Calculated properties

Within Boltzmann equation in PET-MAD, on a structure that the potential relaxed and DFT didn't, cubic Cs2HfF6 [Fm-3m, no. 225] (temperature: 300) is found to have a mean ratio of phonon linewidth to phonon frequency at room temperature from the Boltzmann equation with MLIP force constants of 45.5 %. Within Boltzmann equation in PET-MAD, on a structure that the potential relaxed and DFT didn't, orthorhombic CsScO2 [Pna21, no. 33] (temperature: 300) is found to have a mean ratio of phonon linewidth to phonon frequency at room temperature from the Boltzmann equation with MLIP force constants of 10.0 %. Within Boltzmann equation in PET-MAD, on a structure that the potential relaxed and DFT didn't, rhombohedral LiIrS2 [R-3m, no. 166] (temperature: 300) is found to have a mean ratio of phonon linewidth to phonon frequency at room temperature from the Boltzmann equation with MLIP force constants of 10.3 %. Within Boltzmann equation in PET-MAD, on a structure that the potential relaxed and DFT didn't, triclinic K2Li3TlO4 [P-1, no. 2] (temperature: 300) is found to have a mean ratio of phonon linewidth to phonon frequency at room temperature from the Boltzmann equation with MLIP force constants of 8.1 %. orthorhombic ordered Cs0.5K0.5PdTe2 [C2221, no. 20] (temperature: 300) was studied in Boltzmann equation in PET-MAD, on a structure that the potential relaxed and DFT didn't, where its mean ratio of phonon linewidth to phonon frequency at room temperature from the Boltzmann equation with MLIP force constants equals 12.0 %. cubic NeIr4P12 [Im-3, no. 204] (temperature: 300) was studied in Boltzmann equation in PET-MAD, on a structure that the potential relaxed and DFT didn't, where its mean ratio of phonon linewidth to phonon frequency at room temperature from the Boltzmann equation with MLIP force constants equals 0.6 % and its 4ph share of the total scattering rate of heat-carrying phonons at room temperature (phonon BTE with an ML potential) equals 4 %. KZnVO4 [Pna21] (temperature: 300) was studied in Boltzmann equation in PET-MAD, on a structure that the potential relaxed and DFT didn't, where its mean ratio of phonon linewidth to phonon frequency at room temperature from the Boltzmann equation with MLIP force constants equals 12.6 %. Within Boltzmann equation in PET-MAD, on a structure that the potential relaxed and DFT didn't, tetragonal RbReO4 [I41/a, no. 88] (temperature: 300) is found to have a mean ratio of phonon linewidth to phonon frequency at room temperature from the Boltzmann equation with MLIP force constants of 13.4 %. LiLuC2O6 [R-3] (temperature: 300) was studied in Boltzmann equation in PET-MAD, on a structure that the potential relaxed and DFT didn't, where its mean ratio of phonon linewidth to phonon frequency at room temperature from the Boltzmann equation with MLIP force constants equals 8.7 %. monoclinic Cs2ZnSnO4 [C2, no. 5] (temperature: 300) was studied in Boltzmann equation in PET-MAD, on a structure that the potential relaxed and DFT didn't, where its mean ratio of phonon linewidth to phonon frequency at room temperature from the Boltzmann equation with MLIP force constants equals 9.4 %.